DFT results

formula; space group; system; method; remark; result
B3-type ZnO with Ca at 25% cation-site occupancy; -; fully relaxed, single Zn36Ca12O48 SQS; HSE06 on r2SCAN+rVV10 geometries; not checked against measurements; "valence band top measured from that of the wurtzite phase, using anion alignment -0.02 eV; lowest unoccupied level relative to that of the wurtzite phase, aligned at the anions -0.10 eV"
wurtzite Al0.75Sc0.25N with Zn on 18.8% of the cation sites and compensating vacancies on 6.25% of the N sites; -; stress-free, one quasi-random Al27Sc12Zn9N45 cell, uniform polarization reversal through the layered hexagonal structure; r2SCAN+rVV10; -; "c-axis spontaneous polarization, half the polarization change on switching 98.9 μC cm⁻²; mean anion displacement relative to the cations 1.033 Å; average effective charge carried by an anion during switching -2.98 e"
bare molybdenum(110); -; reaction Hf(NMe2)4 → Hf(NMe2)3* + NMe2* (Hf(NMe2)4 = tetrakis(dimethylamido)hafnium), 1.12 nm² surface unit cell, gas-phase pressure of 10 Pa; transition-state theory on r2SCAN+rVV10; "this method missed its lab check on sticking probabilities; a higher saddle may lie on the way; with estimated vibrations"; "log10 of the prefactor of the reaction from the adsorbed state in s⁻¹ at 250 °C 13.1; lg(k/s⁻¹) for the reaction starting from the adsorbed state, 250 °C 8.1"
loss of a neutral Zn atom on electron ionization of gaseous Zn(CF3) to leave CF3⁺ and 2 free electrons; -; -; ωB97M-V//ωB97X-D3(BJ); not checked against measurements; thermodynamic threshold energy at 0 K 9.65 eV
the gas-phase protolysis TiCl4 + HN(CH3)2 → Ti(N(CH3)2)Cl3 + HCl; -; -; CCSD(T)//ωB97X-D3(BJ); "the same calculation in ωB97M-V missed its lab check on activation energies; its basis overbinds saddles with such heavy atoms, so the barrier is probably too low"; 298 K activation enthalpy for the singlet channel measured from the separated-reactant asymptote 44.7 kJ mol⁻¹
bare NiAl(110); -; "surface Al atom (bonded to 6 Ni and 4 Al, and to Ga of the adsorbate; 0.1 Å above the adsorbate-free surface's top heavy atom) beside intact adsorbed GaEt3, coverage 1.08 per nm²"; r2SCAN ΔSCF on r2SCAN+rVV10 geometries; "its lab check passed, but had no case like this; its calibration, in a metal, may not carry over; at best metastable, as a reacted form is lower"; Al 2p3/2 core-electron binding energy (CEBE) from EF on a scale anchored to one measured line 72.76 eV
Si2N2O; Cmc21; O on N's site next to a vacancy of N, charge -1, spin 1/2, about C1 symmetry, nucleus: Si with 1 O at 1.70 Å, 1 N at 1.88 Å and 2 Si at 2.25 to 2.36 Å, with the most spin; HSE; -; "integrated spin magnetization in the atom's Voronoi volume 0.336 electrons; local s-channel spin population (PAW-sphere projection) 0.049 electrons; p-projected spin magnetization within the atom's PAW sphere 0.067 electrons; d-projected spin magnetization within the atom's PAW sphere 0.024 electrons"
amorphous In-Ga-Zn oxide (In:Ga:Zn = 5:1:3); -; "H atom (of a hydroxyl; nearest O at 0.982 and 1.88 Å; its O has In at 2.20 Å (which has 6 O), In at 2.29 Å (5 O)) at interstitial H (charge -1; as a hydroxyl; nearest metals In at 2.5 Å, In at 2.6 Å, In at 2.6 Å, In at 2.7 Å and Zn at 3.4 Å)"; HSE06 on r2SCAN geometries; "such values missed their lab check, which had only other elements; a learned potential made the glass; it may ionize in a larger cell; metals trap two of the electrons, and in HSE06 such forms are almost never as stable as charge +1; includes a lasting rearrangement of the glass"; "²H QCC (C_Q) 0.244 MHz; EFG asymmetry parameter η 0.08"
TiN(111), with a full layer of O in the places of the next N, and H on one O in three; -; dicarbonyl(methylcyclopentadienyl)(nitrosyl)molybdenum adsorbed, 0.93 nm² cell; transition-state theory on optB88-vdW//r2SCAN+rVV10; not checked against measurements; "Arrhenius activation energy of molecular desorption at 250 °C 0.92 eV; log10(k_des/s⁻¹) for molecular desorption at 150 °C 7.2; log10(k_des/s⁻¹) for molecular desorption at 250 °C 9.3; log10(k_des/s⁻¹) for molecular desorption at 350 °C 10.7; log10(k_des/s⁻¹) for molecular desorption at 450 °C 11.7"
CHC adsorbed on Si-terminated ZrSi2(021) (axes c < a < b); -; -; r2SCAN+rVV10//rev-vdW-DF2; the same calculation in rev-vdW-DF2 missed its lab check; ΔE_form (ref. CH4(g) and H2(g)) 3.03 eV
4H-SiC; P63mc; interstitial Co, net spin 1 μB at charge 0 and 0 μB at charge -1; DD-r2SCAN; "one charge is never the lowest (negative U); such values missed their lab check"; "luminescence band width at 0 K for capture of an electron by the defect with charge 0 0.37 eV; emission bandwidth at 0 K for hole capture by a center of charge -1 0.39 eV"
one Ga atom on free-standing monolayer 1H-WS2 with a vacancy of one W and three of its S neighbours (cut from the upper face); -; -; RPBE on r2SCAN+rVV10 geometries; the same calculation in r2SCAN+rVV10 missed its lab check; "binding energy at the global-minimum site with respect to the free atom, positive if bound 2.14 eV; saddle-point energy for passing through, measured from the free-atom limit -1.29 eV; ΔE at the most stable site, relative to an adatom on the defect-free sheet -1.84 eV; transition-state energy for passing through the sheet, relative to an adatom on the pristine sheet -0.99 eV"
amorphous 10:1:1 indium-gallium-zinc oxide; -; "O atom (bonded to 4 In; 3.16 Å from the defect) at an O vacancy (charge +2; the missing O was bonded to 4 In; nearest metals In at 2.3 Å, In at 2.4 Å, In at 2.4 Å, In at 2.8 Å and In at 3.4 Å)"; r²SCAN; "such values missed their lab check; a learned potential made the glass"; "nuclear quadrupole coupling constant C_Q of ¹⁷O -0.79 MHz; EFG asymmetry parameter η 0.37"
amorphous HfO2 with 6.7 OH per nm²; -; "reaction O-[C3H9Si]* + HfI4 → O-HfI3* + [C3H9Si]I at a full inhibitor layer of (dimethylamino)trimethylsilane (bound by SiMe3(NMe2) + H* → SiC3H9* + C2H7N; 2.5 per nm²), 1.19 nm² cell"; r2SCAN+rVV10; "not checked against measurements; from a constrained structure, not a true saddle; one patch of a glass that a learned potential made"; "apparent barrier (transition state vs. separated reactants) -0.10 eV; ΔE‡ (from the adsorbed state) 0.84 eV"
tetragonal (P42/nmc) ZrO2 with In on 6.25% of the cation sites and Ta on 6.25% of the cation sites; -; stress-free, one quasi-random Zr28In2Ta2O64 cell; HSE; the same calculation in r2SCAN+rVV10 missed its lab check; "direction-averaged clamped-strain static permittivity 64.6; lowest principal low-frequency permittivity at constant strain, electronic plus ionic 18.2; intermediate principal static dielectric constant at constant strain 85.6; largest eigenvalue of the static dielectric tensor at fixed strain 90.1"
gaseous AlH2(OtBu); -; name: (tert-butoxo)dihydridoaluminium; ωB97M-V//ωB97X-D3(BJ); -; energy change of the cation on relaxation from the neutral geometry -0.65 eV
bare Cu(111); -; "reaction [C4H9O3P]H* + Hf(NMe2)4 → [C4H9O3P]Hf(NMe2)3* + HNMe2 (Hf(NMe2)4 = tetrakis(dimethylamido)hafnium) at a full inhibitor layer of butylphosphonic acid (bound by BuPO3H2 → PC4H10O3* + ½ H2; 5.4 per nm²), 1.48 nm² cell, gas at 10 Pa"; transition-state theory on rev-vdW-DF2//r2SCAN+rVV10; "not checked against measurements; from a constrained structure, not a true saddle; the final products' energy is unknown; with estimated vibrations"; "log10(r_net / s⁻¹) per site at 150 °C, competing reactions neglected -35.1; log10(r_net / s⁻¹) per site at 250 °C, competing reactions neglected -29.4; log10(r_net / s⁻¹) per site at 350 °C, competing reactions neglected -25.5"
amorphous 1:2:1 indium-gallium-zinc oxide; -; "Zn atom (neighbours O at 1.92, 1.97 and 1.98 Å; H at 1.68 Å; nearest metal Ga at 3.04 Å; 1.68 Å from the defect) at interstitial H (charge -1; as H on metal; nearest metals Zn at 1.7 Å, In at 2.0 Å, In at 2.6 Å, Zn at 3.0 Å and Ga at 3.1 Å)"; HSE06 ΔSCF on r2SCAN geometries; "not checked against measurements; a learned potential made the glass; usually not the lowest form at this charge; without the cell's charged background, about 0.2 eV higher per unit of positive charge"; XPS chemical shift ΔEb of the Zn 2p level relative to its mean in the defect-free film 0.07 eV
gas-phase reaction InCl3(OMe2) → InCl3 + Me2O; -; -; ωB97M(2)//PBE0-D3(BJ); this method missed its lab check; bond-breaking enthalpy at 298 K 102.1 kJ mol⁻¹
lithium nickel silicide LiNi2Si; Fm-3m; -; r2SCAN + Boltzmann transport with electron-phonon scattering; this method missed its lab check; "resistivity due to electron-phonon scattering at 295 K 6.27 μΩ·cm; electron mean free path at 295 K, ρλ/ρph 10.1 nm"
titanium silicide TiSi; Pnma; Ge dopant on a Si site; GGA-PBEsol; not checked against measurements; "defect formation energy relative to the lowest-energy Ge site at the Ti-rich limit where a native defect becomes spontaneous 0.00 eV; defect formation energy relative to the lowest-energy Ge site at the Si-rich limit where a native defect becomes spontaneous 0.16 eV; E_f − E_f,min for Ge sites at mid-range chemical potentials 0.00 eV"
the gas-phase protolysis RuCl4 + CH3OH → Ru(CH3O)Cl3 + HCl; -; -; transition-state theory with Eckart tunneling on CCSD(T)//ωB97X-D3(BJ); "the same calculation in ωB97M-V missed its lab check on rates; a ground state's spin is unsure; its basis overbinds saddles with such heavy atoms, so the barrier is probably too low"; "common logarithm of the high-pressure limiting rate coefficient in cm³ molecule⁻¹ s⁻¹ at 100 °C -15.8; common logarithm of the high-pressure limiting rate coefficient in cm³ molecule⁻¹ s⁻¹ at 200 °C -15.3; common logarithm of the high-pressure limiting rate coefficient in cm³ molecule⁻¹ s⁻¹ at 300 °C -14.9; common logarithm of the high-pressure limiting rate coefficient in cm³ molecule⁻¹ s⁻¹ at 400 °C -14.6"
am-Ga2O3; -; "Ga atom (bonded to 4 O; to 5 O without the defect; 3.61 Å from the defect) at an O vacancy holding one H (charge -1; as H on metal; the missing O was bonded to 3 Ga; nearest metals Ga at 1.1 Å, Ga at 1.6 Å, Ga at 2.5 Å, Ga at 3.1 Å and Ga at 3.4 Å)"; r²SCAN; "not checked against measurements; a learned potential made the glass; metals trap two of the electrons, and in HSE06 such forms are almost never as stable as charge +1; without the cell's charged background, about 0.2 eV higher per unit of positive charge; with the core hole its sign may differ"; "initial-state Ga 1s core-level binding energy shift relative to the Ga average in the defect-free film -0.10 eV; Ga 1s BE shift (initial state only, same atom, defective minus pristine) 0.00 eV"
the aqueous cleavage of the Si-Si bond of Si(OH)3-SiH3 (a cluster model of silicon) by water; -; 2 further explicit waters, in pure water, associative path; PBE0-D3(BJ)/SMD//B3LYP-D4; "this method missed its lab check; a structure keeps a stray imaginary mode"; G_rel of intermediate 3 (bond cleaved, new substituent on the central atom, 25 °C, zero at isolated reactants) 81.7 kJ mol⁻¹